First-principles data

compound, space group, method, direction-averaged coefficient of linear thermal expansion (CLTE) at 300 K [10⁻⁶/K], mean coefficient of linear thermal expansion from 300 to 1000 K [10⁻⁶/K], mean linear CTE at 300 K (full QHA) [10⁻⁶/K], thermodynamic Gruneisen parameter (300 K), (∂P/∂T)_V at 300 K [MPa/K], ZPE-induced relative change in equilibrium volume [% of volume], expt.
8H-SiC, P63mc, DFT (r2SCAN), 2.4, 4.2, 2.4, 0.75, 1.6, 0.80, "SiC (phase not stated): Grüneisen parameter 0.76 (300 K); SiC (α, P63mc): linear thermal expansion coefficient 4 10⁻⁶/K (polycrystal, 298 to 673 K)"